First-principles data

compound & system & functional & remark & result \\
\hline
H2S on the bare TaC(100) surface & adsorbed without dissociation, 0.78/nm² & RPBE & - & shortest bond from adsorbate S to surface Ta 2.80 Å \\
EtSH adsorbed on bare cubic TaN(100), distorted & coverage 0.65 per nm², intact & rev-vdW-DF2 & the thin slab distorts; the surface is metastable, as it has a lower form & shortest bond from adsorbate S to surface Ta 2.61 Å \\
H2S adsorbed on amorphous Ta2O5 with 4.7 OH per nm² & coverage 0.79 per nm², intact & r2SCAN+rVV10 & one small patch, and a learned potential made the glass; the surface is metastable, as it has a lower form & shortest bond from adsorbate S to surface Ta 2.95 Å; largest change in S-H bond length on adsorption 0.009 Å \\